r²SCAN predicts that Li3Al2H8(BH4) (space group P1) has an energy relative to competing phases of 34 meV/atom.

r²SCAN gives Sr4Ni2Mn2O11 (space group R-3m) an energy relative to competing phases of 77 meV/atom.

r2SCAN+rVV10 predicts that Ag2HgSnS4 (space group I-4) has an energy relative to competing phases of 16 meV/atom.

r²SCAN gives LuRuB2 (space group Pnma) an energy relative to competing phases of -16 meV/atom and a total density of states (TDOS) at EF of 0.58 per eV per atom.